β-SiC, substitutional Pt impurity at the Si site, 3C polytype, charge +1, spin 1/2, about C1 symmetry, nucleus: Si with 4 C at 1.88 Å, 3.15 Å from the atom with the most spin / HSE06 (remark: the isotropic part lacks core polarization) / isotropic ²⁹Si hyperfine coupling a -12.8 MHz / axial ²⁹Si hyperfine coupling b (A∥ = a + 2b) -1.49 MHz